{"formula": "O2 adsorbed on α-cristobalite SiO2(101) with 2.4 OSiMe3 and 2.4 OH per nm²", "case": "coverage 0.61 per nm², intact", "xc": "HSE06-D3//r2SCAN+rVV10", "remark": "not checked against measurements; one of several forms of this termination; at best metastable, as a reacted form is lower in r2SCAN+rVV10", "adsorption energy (negative if bound) [eV]": -0.16}
{"formula": "Ga(acac)3 on hydroxylated α-Al2O3(0001) (15.3 bridging OH/nm²)", "case": "molecular adsorption, coverage 0.73 nm⁻²", "xc": "HSE06-D3//r2SCAN+rVV10", "remark": "not checked against measurements", "adsorption energy (negative if bound) [eV]": -1.18}
{"formula": "Mo(NtBu)2(NMe2)2 adsorbed on Si(100)-(2×1), with one Cl on each dimer atom", "case": "coverage 0.42 per nm², intact", "xc": "rev-vdW-DF2//r2SCAN+rVV10", "remark": "not checked against measurements; the gap nearly closes, so it's sensitive to the cell and method", "adsorption energy (negative if bound) [eV]": -0.53}
{"formula": "PH3 on the (001) face of fluorinated monoclinic HfO2 with 7.6 bridging F/nm²", "case": "molecular adsorption, coverage 0.95 nm⁻²", "xc": "RPBE-D3//r2SCAN+rVV10", "remark": "not checked against measurements; one of several forms of this termination; the surface is metastable, as it has a lower form", "adsorption energy (negative if bound) [eV]": -0.70}